Computed values

compound	theory	RPA formation energy of the compound per P atom [eV]
nickelphosphide (trinickel phosphide)	derived from the RPA on formation and cohesion (on r2SCAN's orbitals)	-1.43